crystal	system	functional	remark	stable charge state q at EF = EV (4H-SiC) [e]	stable charge state at the CBM of 4H-SiC [e]
C-for-Si substitution in the near-interface region of SiO₂ on polar-oriented 4H-SiC	1.4 Å into the 4H-SiC from interface 2, the C face, (000-1), of 4H-SiC against SiO2	HISS	one site in one model; shallow levels aren't counted; includes a wider rearrangement of the stack	2	0.00